Calculated properties

Calculations on Nb2CrO6 [P42/mnm, no. 136] with r2SCANh yield a net magnetic moment μ of 0.00 μB/atom.

With DFT-r2SCAN, we obtain for Ga3Cr2Si [P4mm, no. 99] a maximum on-site magnetic moment of 3.17 μ_B, a magnetization of 0.09 T and a magnitude of the spin polarisation of the Fermi-level density of states of 30 %.

Calculations on Ga6AlAs7 [I-4m2] with DFT-r2SCAN yield a ΔH_f of -0.48 eV atom⁻¹.

Calculations on IrCu2Sr2O5 [C2/c, no. 15] with DFT-r2SCAN yield a ΔH_f of -1.65 eV atom⁻¹.

With DFT-r2SCAN, we obtain for NbScN2 [R3m, no. 160] a D_calc of 6.28 g/cm3 and an atomisation energy per atom of 6.77 eV atom⁻¹.

With DFT-r2SCAN, we obtain for Sr2RhSe3F [P21/m] an atomic volume of 24.8 Å³/atom.

Calculations on MgGaAt5 [I-4] with r2SCAN+rVV10 yield a net magnetic moment μ of 0.00 μB/atom.

With DFT-r2SCAN, we obtain for BaZnO [I4/mmm] a net magnetic moment μ of 0.00 μB/atom.